DFT results

formula; system; method; remark; core-level Ga 2p3/2 binding-energy shift (relative to the substrate's own line) [eV]
bare, unpassivated amorphous InGaZnO4; "surface Ga atom (bonded to 3 O, and to F of the adsorbate; 1.2 Å below the adsorbate-free surface's top heavy atom) beside intact adsorbed WF6, coverage 0.86 per nm²"; PBEsol ΔSCF on r2SCAN+rVV10 geometries; "its lab check passed, but had no case like this; one small patch, and a learned potential made the glass; partly dissociated, with a bond stretched by over 18%; a bond of the surface opens"; 1.08